First-principles data

According to r2SCAN meta-GGA, MgBeSi₂As₄ (I-4) has a modulus of rigidity (Hill average) of 43.73 GPa, a VRH Young's modulus of 109.6 GPa, a second-order elastic constant C11 of 115.2 GPa, a second-order elastic constant C12 of 50.78 GPa, a second-order elastic constant C13 of 55.05 GPa and a second-order elastic constant C33 of 115.0 GPa.
At the PET-MAD-S 1.6 (machine-learned potential) level, the (110) surface of RhZn₈ (I4/mmm) (11.5 Å film) shows an E_surf of 1.2 J/m^2.
At the r2SCAN meta-GGA level, the (010) surface of CrZrTaC₃ (Imm2) (8.9 Å film) shows an E_surf of 1.6 J/m^2.
According to SevenNet-l3i5 (machine-learned potential), the (001) surface of B19 MoRh (4.8 Å film) has an E_surf of 1.7 J/m^2.
At the HSE06 hybrid DFT level, Cu-site Ni (Ni_{Cu}) in Ti₆RhCu (Fmmm) (1 in 4) shows a ΔE_sub of -0.5 eV.
According to DFT (PBEsol), Ba₂CuO₃ (Immm) has a density of states within about 0.4 eV of the Fermi energy of 0.123 states/eV per atom.
At the DFT-LDA level, Se-site Br (Br_{Se}) in Sc₂CuSe₄ (I4₁/amd) (1 in 16) (remark: doubtful: it includes the strain energy of another functional's geometry) shows a ΔE_sub of -1.5 eV.
At the DFT (PBEsol) level, a neutral Zn vacancy (Vac_{Zn}) in ZnPVO₅ (C2/c) (32-atom cell) shows a density of states within about 0.4 eV of the Fermi energy of 0.308 states/eV per atom, a spin polarisation of the electronic states near the Fermi level of 99.95 %, a total magnetization of the cell of 6 μ_B and a highest spin magnetic moment among all atomic sites of 1.217 μ_B.
At the MS-PBEl level, CdHgTe₂ (Pmn2₁) shows an excess enthalpy over a mechanical mixture of P42/mnm CdTe and P42/mnm HgTe of 5.062 meV atom⁻¹.
According to r2SCAN meta-GGA, the (110) surface of TaAl (I4₁/amd) (11.1 Å film) has a computed band gap of 0.0 eV. Experimentally, bulk TaAl (phase not stated) has a band gap of 0 eV (metallic, no gap).
According to mBEEF, neutral Pb on the Te site (Pb_{Te}) (site 3 of 3) in Pb₃Zn₂S₂Te₃ (Cm) (30-atom cell, from the pure elements) (remark: doubtful: it includes the strain energy of another functional's geometry) has a formation energy of 2.0 eV.
At the DFT-LDA level, the (001) surface of Ca₂NbN₃ (C2/c) (10.5 Å film) shows an ionisation energy of 3.4 eV.
According to optB88-vdW, the (010) surface of Zr₂AlSi₂ (C2/c) (5.2 Å film) has a computed band gap of 0.0 eV.
At the HSE06 hybrid DFT level, a neutral Co vacancy (V_{Co}) in Zr₄CoGa (P4/mcc) (24-atom cell, from the pure elements) (remark: doubtful: it includes the strain energy of another functional's geometry) shows a formation energy of 1.5 eV.
According to DFT (PBEsol), KMgSbCl6 (P312) (remark: doubtful) has a reciprocal of the direction-averaged inverse hole effective mass of 8.273 m0.
According to DFT-LDA, a neutral Te vacancy (site 2 of 9) in a sheet of Bi3InSb2Te9 (30-atom cell) (remark: doubtful) has an EA of 4.8 eV.
At the HISS level, the (110) surface of Mn₂FeGa (F-43m) (6.0 Å film) shows a computed band gap of 0.0 eV.
According to r²SCAN+rVV10, a neutral Ni vacancy (V_{Ni}) in NiIn₅ (I4/mcm) (24-atom cell) has a density of states within about 0.4 eV of the Fermi energy of 0.354 states/eV per atom.
At the PBEsol+DMFT level, the (10-10) surface of W₂Fe₃P (P6₃/mmc) (4.1 Å film) shows a largest long-lived d-shell local moment in the paramagnetic state of 1.532 μ_B, a largest instantaneous d-shell magnetic moment of 2.228 μ_B and a m*/m_band of 2.655.
At the r²SCAN+rVV10 level, Sc₄ZrCu (P4/mmm) shows a density of states within about 0.4 eV of the Fermi energy of 1.219 states/eV per atom.
According to r²SCAN+SOC, the (100) surface of Cu₂CdSiS₄ (I-42m) (5.4 Å film) has an ionisation energy of 5.7 eV.
At the HSE06 hybrid DFT level, Mn-site Bi (Bi_{Mn}) in manganese aluminum (Pm-3m) (1 in 16) (remark: doubtful) shows a total magnetization of the cell of 53.95 μ_B.
According to HSE06 hybrid DFT, the (10-11) surface of calcium titanium trioxide (R-3) (13.1 Å film) has a computed band gap of 5.0 eV. Measurements on bulk CaTiO3 (perovskite) find a band gap of 3.5 eV (approximate value).
According to r2SCAN meta-GGA, the (010) surface of La₃Co₂Ga₃ (C2/m) (10.9 Å film) has a work function φ of 3.3 eV.
According to DFT (PBEsol), Ti substituting for Mn in MoMnFeAl (F-43m) (1 in 8) has a density of states within about 0.4 eV of the Fermi energy of 0.651 states/eV per atom, a spin polarisation of the electronic states near the Fermi level of 1.68 %, a total magnetization of the cell of 2.217 μ_B and a highest spin magnetic moment among all atomic sites of 0.649 μ_B.
At the HSEsol level, the (100) surface of CdZn₂Te₃ (Cmc2₁) (13.1 Å film) shows a computed Eg (direct) of 2.437 eV.
According to optB88-vdW, neutral Ga on the Al site (Ga_{Al}) (site 1 of 2) in InGa₅Al₂Sb₈ (P1) (32-atom cell, from the pure elements) (remark: doubtful: it includes the strain energy of another functional's geometry) has a formation energy of 0.3 eV.
At the HSE06 hybrid DFT level, Ag-site Au (Au_{Ag}) in chalcopyrite AGS (1 in 8) (remark: doubtful: it includes the strain energy of another functional's geometry) shows a ΔE_sub of 0.8 eV.
At the r2SCAN meta-GGA level, the (11-20) surface of Sr₂TeBr₂ (P-3m1) (9.5 Å film) shows a computed Eg (direct) of 3.230 eV.
According to HSE06 hybrid DFT, a (101) surface slab of platinum monosilicide (about 8 Å thick, with Pd for the outermost Pt) has a work function φ of 4.6 eV.
At the r2SCAN meta-GGA level, Nb3Co (Pm-3n) shows a density of states within about 0.4 eV of the Fermi energy of 0.932 states/eV per atom, a modulus of rigidity (Hill average) of 89.16 GPa, a VRH Young's modulus of 233.3 GPa, a second-order elastic constant C11 of 389.7 GPa, a second-order elastic constant C12 of 109.4 GPa and a second-order elastic constant C44 of 65.32 GPa.
At the r2SCAN meta-GGA level, CrAu₃ (I4/mmm) shows a lattice parameter a of 4.119 angstrom and a unit-cell edge length c of 16.02 angstrom.